DFT results

B3LYP run on Mg2SnGeO6 in R3 finished: calculated smallest direct gap = 4.390 eV
PBE+D3 run on AuBr in P42/ncm, +2.4% biaxial strain in the (001) plane, other dimensions held finished: calculated smallest direct gap = 1.575 eV